Q: What does r2SCAN+rVV10 and r2SCAN give for Cu2MgSiTe3S in Cm (remark: signs depend on the cell's orientation)?
A: The e31 is -0.05 C m⁻², the e32 is 0.09 C m⁻², the e33 is 0.12 C m⁻² and the e35 is 0.03 C m⁻².

Q: What does r2SCAN+rVV10 give for KOH·4H2O in P21/c?
A: The highest phonon frequency ω_max is 3682 cm^-1, the maximum ωLO(Γ) is 3682 cm^-1, the phonon band centre is 1135 cm^-1, the TD derived from the average phonon frequency is 2177 K, the width of the largest phonon bandgap is 1152 cm^-1 and the zero-point vibrational energy is 211.1 meV atom⁻¹.

Q: What does r2SCAN give for Mg6PdO8 in Fm-3m (at 300 K)?
A: The phonon thermal conductivity is 17 W/m·K, the lattice contribution to thermal conductivity in the isotopically pure limit is 18 W/m·K, the lattice thermal conductivity at a crystallite size of 100 nm is 10 W/m·K, the thermal diffusivity α (lattice only) is 5.7 mm²/s, the volumetric heat capacity at constant volume is 3.05 MJ/(m³ K) and the heat-capacity-weighted anharmonic phonon linewidth as a percentage of frequency is 0.91.

Q: What does HSE06 + SOC give for conduction electrons in BeMgO₄Zn₂ in I-42m?
A: The thermopower S with 1e+18 carriers/cm³ at 300 K is -355 μV K⁻¹, the thermopower S with 1e+19 carriers/cm³ at 300 K is -170 μV K⁻¹ and the thermopower S with 1e+20 carriers/cm³ at 300 K is -48 μV K⁻¹.